An O atom (bonded to 2 In and 2 Zn; 3.19 Å from the defect) at an O vacancy (charge 0; the missing O was bonded to 2 In, 1 Ga and 1 Zn; nearest metals Ga at 1.5 Å, Zn at 1.8 Å, In at 2.0 Å, In at 2.5 Å and Zn at 3.3 Å) in amorphous InGaZnO4 cooled from the melt at 3 K/ps was studied in HSE06 on r²SCAN geometries (remark: such values missed their lab check; a learned potential made the glass), where its NQCC C_Q for ¹⁷O equals -1.74 MHz.